Simulation summary

Compound, Space group, System, Method, Remark, EA [eV]
ordered GaTe0.5Se0.5, #12, "two-dimensional crystal, 1L", rVV10, -, 4.4
In2 Sb4 Se4 Te5, -, two-dimensional crystal, r2SCAN+SOC, doubtful, 4.7
strontium indium iodide (SrIn2I4), #12, "(100) surface plane, 6.1 Å thick layer", r2SCAN+SOC, -, 3.1
KTe, P63/mmc, "(11-20) surface, 13.9 Å film", N12, -, 2.8